First-principles data

hydrogenated a-SiC containing 42 atom % H (Si40C44H60 supercell), reaction Si-C + HBr → Si-Br + H-C of one molecule with one Si-C bond, at one 1.92 Å bond picked as typical, with the attacked Si bonded to 4 C, and the leaving C to 2 H and 2 Si at angles of 103°, 109° and 120° to the bond; r²SCAN+rVV10 (remark: not checked against measurements; the glass is a bond-switching model); energy of the molecule beside the bond before it reacts (relative to the free gas and the empty glass) 3.13 eV